α-cristobalite SiO₂(101) terminated by 4.9 non-geminal single silanol groups per nm², reaction O-H* + SiMe3(NC4H8) → O-SiMe3* + pyrrolidine (first ligand exchange), 1.63 nm² cell by r²SCAN+rVV10 -> Bader charge of the reacting O atom at the transition state -1.61 e, Bader charge of the reacting H atom at the transition state 0.45 e, Bader charge of the reacting Si atom at the transition state 2.98 e, Bader charge of the reacting N atom at the transition state -1.27 e